Calculated properties

Within r2SCAN+rVV10, I4/mmm In(001) on Pmn21 Cu2CdSiSe4(010) (remark: this method failed a lab check: work of separation) is found to have an interface separation energy of 0.443 J/m².

Zn on Ga2AsSb(001) was studied in r2SCAN with HSE06 band edges (remark: this method failed a lab check: a barrier's change between two contacts on one III–V crystal; this method failed a lab check: a barrier's change between two nitrides or other such compounds on Si or Ge), where its n-type Schottky barrier height equals 0.364 eV and its p-type Schottky barrier height equals 0.0478 eV.

a film of enargite-type copper selenophosphate (110) on cubic indium antimonide (100) was studied in r2SCAN+rVV10, where its interface separation energy equals 0.354 J/m², its shortest interatomic distance across the interface equals 2.56 Å and its interfacial dipole shift equals 0.117 eV.

Within a dielectric-dependent hybrid+SOC, the interface of β-(Al0.125Ga0.875)2O3 with β-(Al0.75Ga0.25)2O3, strained to β-Al0.75Ga1.25O3 (001) is found to have a CBM of β-(Al0.75Ga0.25)2O3 relative to β-(Al0.125Ga0.875)2O3 of 1.16 eV, a computed band gap of β-(Al0.125Ga0.875)2O3 of 5.41 eV and a computed band gap of β-(Al0.75Ga0.25)2O3 of 6.83 eV.